HfO2 [Pca21], Si on Hf's site next to Ta on Hf's site, in its lowest form at each charge by DD-r²SCAN (remark: the supercell may bias an open shell's anisotropy; not checked against measurements) -> strain derivative of the defect formation energy, dE_f/dε, for biaxial tension in the (001) plane, q = -2, EF at the VBM -196 meV/%, rate of change of formation energy with axial tensile strain, stress applied along [100] only, charge -2, electron chemical potential at the valence band maximum -35 meV/%
alpha-aluminium oxide [R-3c], Zn–H defect pair (Zn_Al–H_i), energetically preferred configuration in each charge state by HSEsol (remark: the supercell may bias an open shell's anisotropy; not checked against measurements) -> strain derivative of the defect formation energy, dE_f/dε, for biaxial tension in the (001) plane, q = +1, EF at the VBM -151 meV/%, dE_f/dε for uniaxial stress ∥ [100] (ε > 0 in tension, q = +1, EF = E_VBM, min. over orientations) -95 meV/%, maximum strain derivative of the defect formation energy over orientations, uniaxial tension along [100], charge state +1, Fermi level at the VBM -31 meV/%